Calculated properties

When BrH2I3K6 (No. 12) is calculated with r²SCAN+rVV10, the mean Bader basin volume V_Bader of K is 23.8 Å3, the mean Bader basin volume V_Bader of H is 28.1 Å3, the mean Bader basin volume V_Bader of I is 58.3 Å3 and the mean Bader basin volume V_Bader of Br is 47.0 Å3.
We ran DFT (r2SCAN) on ClP5Pu6 (No. 12) and found that its mean Bader basin volume V_Bader of Pu is 21.2 Å3, its mean Bader basin volume V_Bader of P is 26.7 Å3 and its mean Bader basin volume V_Bader of Cl is 22.8 Å3.
When F4PdRb2 (No. 123) is calculated with DFT (r2SCAN), the mean Bader basin volume V_Bader of Rb is 24.7 Å3, the mean Bader basin volume V_Bader of Pd is 18.6 Å3 and the mean Bader basin volume V_Bader of F is 15.8 Å3.
When AtBrSe (No. 1) is calculated with r²SCAN+rVV10, the mean Bader basin volume V_Bader of Se is 28.9 Å3, the mean Bader basin volume V_Bader of At is 46.2 Å3 and the mean Bader basin volume V_Bader of Br is 39.5 Å3.
When CNSnZr3 (No. 164) is calculated with DFT (r2SCAN), the mean Bader basin volume V_Bader of Zr is 13.5 Å3, the mean Bader basin volume V_Bader of Sn is 27.8 Å3, the mean Bader basin volume V_Bader of C is 14.3 Å3 and the mean Bader basin volume V_Bader of N is 13.0 Å3.
When Cs2GeSe4 (No. 12) is calculated with r²SCAN+rVV10, the mean Bader basin volume V_Bader of Cs is 39.3 Å3, the mean Bader basin volume V_Bader of Ge is 15.9 Å3 and the mean Bader basin volume V_Bader of Se is 38.0 Å3.
When C3H6ClN3 (No. 14) is calculated with r²SCAN+rVV10, the mean Bader basin volume V_Bader of C is 10.3 Å3, the mean Bader basin volume V_Bader of H is 4.3 Å3, the mean Bader basin volume V_Bader of N is 13.3 Å3 and the mean Bader basin volume V_Bader of Cl is 35.5 Å3.
When Pd3Bi4 (C2/m) is calculated with DFT (r2SCAN), the mean Bader basin volume V_Bader of Pd is 19.4 Å3 and the mean Bader basin volume V_Bader of Bi is 26.9 Å3.